DFT results

[PET-MAD-S 1.6+D3(BJ) (machine-learned potential)] CuAgF₄ (#14): shear modulus (VRH average) = 14.90 GPa, polycrystalline Young's modulus (Hill) = 38.79 GPa